Simulation summary

Pb$_3$Ti$_{13}$(100) in No. 25
functional: r²SCAN
surface energy γ: 1.53 J/m²

Mo2Fe3Si in P63/mmc, (11-22) surface
functional: r²SCAN
surface energy γ: 2.79 J/m²

TlTi$_2$C MAX phase(10$\bar{1}$1)
functional: r²SCAN
surface energy γ: 1.89 J/m²

CoFe$_7$(110) in No. 229
functional: r²SCAN
surface energy γ: 2.56 J/m²

Lu7Bi8MnO32 in C2, (10-1) surface
functional: r²SCAN
surface energy γ: 0.99 J/m²

CdMg$_2$Se$_3$(110) in No. 36
functional: r²SCAN
surface energy γ: 0.43 J/m²

Cu$_5$Mg(11$\bar{2}$0) in No. 155
functional: r²SCAN
surface energy γ: 1.38 J/m²

Lu$_2$Se(10$\bar{1}$2) in No. 194
functional: r²SCAN
surface energy γ: 1.00 J/m²

GeSi$_7$(111) in No. 215
functional: r²SCAN
remark: may be polar
surface energy γ: 1.62 J/m²

Au$_{12}$Cu$_6$Li(32$\bar{5}$1) in No. 148
functional: r²SCAN
surface energy γ: 1.00 J/m²

CaPt4Ga2 in P42/mnm, (100) surface
functional: r²SCAN
surface energy γ: 1.46 J/m²

Ba2Sb2O5 in P21/m, (100) surface
functional: r²SCAN
surface energy γ: 0.14 J/m²

B2 NiSi(111), ISPIN = 1
functional: r²SCAN
surface energy γ: 0.61 J/m²

spinel Fe$_2$MnO$_4$(110)
functional: r2SCAN+U+rVV10
surface energy γ: 1.78 J/m²

Nb$_2$B$_3$(131) in No. 63
functional: r²SCAN
surface energy γ: 2.55 J/m²

(001)-oriented Dy2RuGe2 surface in C2/m
functional: r²SCAN
surface energy γ: 1.17 J/m²

NdGaTe2 in Pmc21, (021) surface
functional: r2SCAN+rVV10
surface energy γ: 0.59 J/m²

Sc$_3$S$_2$(01$\bar{1}$5) in No. 166
functional: r2SCAN+rVV10
surface energy γ: 0.89 J/m²

Sm3Co2Ge3 in Cmcm, (170) surface, no spin
functional: PBEsol
surface energy γ: 1.19 J/m²

Al$_6$Pt$_4$Sm(50$\bar{5}$2) in No. 187
functional: r²SCAN
surface energy γ: 1.52 J/m²

Ti3Al2O in P4132, (210) surface
functional: r²SCAN
surface energy γ: 2.14 J/m²

Mo5B3 in I4/mcm, (001) surface
functional: r²SCAN
surface energy γ: 3.03 J/m²

TaSe$_7$F$_{48}$(11$\bar{2}$0) in No. 148
functional: r2SCAN+rVV10
remark: perhaps lowered by a distortion
surface energy γ: 0.09 J/m²

Ti2W2C3 in C2/m, (101) surface
functional: r²SCAN
surface energy γ: 2.28 J/m²